DFT results

formula, case, theory, remark, shortest Mo–C bond length [Å], largest bond length d(Mo–C) [Å], Mo–Si(surf) bond length [Å], Mo–Ge(surf) bond length [Å], Δz above the uppermost heavy atom of the adsorbate-free surface [Å]
"bare Si0.5Ge0.5(100), with buckled dimers (p(2×2))", "Mo atom (in C5MoO5; bonded to 5 C, and to Si and Ge of the surface) of reacted Mo(CO)6 (split into C5MoO5 (on Ge and Si) and CO (on Si)), coverage 0.82 per nm²", r2SCAN+rVV10, one random arrangement of the alloy; other products may be lower, 2.01, 2.06, 2.75, 2.75, 2.0